r²SCAN run on GeHfPt [Pnma] finished: shear modulus of elasticity = 87 GPa, E = 227 GPa
PBEsol+DMFT at 600 K, paramagnetic run on Fe6In4MnO18Sn [P312], double counting: following, kelvin: 600 finished: paramagnetic DMFT band gap = 2.7 eV, largest persistent on-site moment along one axis in the paramagnetic DMFT solution = 4.85 μB, largest unscreened (instantaneous) local moment along one axis within DMFT = 4.87 μB
r2SCAN+rVV10 run on half-Heusler InLiSn(310) slab finished: surface energy per unit area = 0.77 J/m²
r²SCAN run on NiPt(213) slab [I41/amd] finished: surface energy per unit area = 1.90 J/m²